The (103) facet of LaMnGe (P4/nmm, No. 129) was studied in r²SCAN (remark: perhaps lowered by a distortion), where its surface energy equals 1.13 J/m2.